{"formula": "C", "sg": "Fd-3m, #227", "case": "pair made of a native C interstitial and a substitutional B dopant (C_i–B_C), charge 0, spin 1/2, about Cs symmetry, nucleus: B with 5 C at 1.54 to 1.89 Å, part of the defect, 1.54 Å from the atom with the most spin", "xc": "HSE06", "¹¹B nuclear quadrupole coupling eQV_zz/h [MHz]": 1.78, "asymmetry parameter η": 0.30, "atomic spin population (Voronoi partitioning) [electrons]": 0.008, "s-orbital spin population in the atom's PAW sphere [electrons]": -0.003, "PAW-sphere p spin population of the atom [electrons]": -0.004}
{"formula": "c-BN", "case": "pair made of the B vacancy and Si replacing B (VB–SiB), charge +1, spin 3/2, about Cs symmetry, nucleus: B with 4 N at 1.52 to 1.57 Å, 4.13 Å from the atom with the most spin, mean of 2 alike", "xc": "HSE06", "¹¹B nuclear quadrupole coupling eQV_zz/h [MHz]": 0.42, "asymmetry parameter η": 0.16, "atomic spin population (Voronoi partitioning) [electrons]": -0.005, "s-orbital spin population in the atom's PAW sphere [electrons]": -0.004, "PAW-sphere p spin population of the atom [electrons]": -0.011}
{"formula": "cubic GaAs", "case": "pair made of the Ga vacancy and B replacing Ga (VGa–BGa), charge -2, spin 1/2, about Cs symmetry, nucleus: B with 4 As at 2.13 to 2.16 Å, part of the defect, 2.13 Å from the atom with the most spin", "xc": "HSE06", "¹¹B nuclear quadrupole coupling eQV_zz/h [MHz]": 0.18, "atomic spin population (Voronoi partitioning) [electrons]": 0.013, "s-orbital spin population in the atom's PAW sphere [electrons]": -0.002, "PAW-sphere p spin population of the atom [electrons]": -0.002}
{"formula": "beta-SiC", "case": "pair made of B replacing C and B replacing C (BC–BC), 3C polytype, charge +1, spin 1/2, about Cs symmetry, nucleus: B with 4 Si at 1.94 to 2.14 Å, part of the defect and with the most spin, mean of 2 alike", "xc": "HSE06", "remark": "probably depends on the cell's size", "¹¹B nuclear quadrupole coupling eQV_zz/h [MHz]": 2.88, "asymmetry parameter η": 0.55, "atomic spin population (Voronoi partitioning) [electrons]": 0.119, "s-orbital spin population in the atom's PAW sphere [electrons]": 0.004, "PAW-sphere p spin population of the atom [electrons]": 0.069}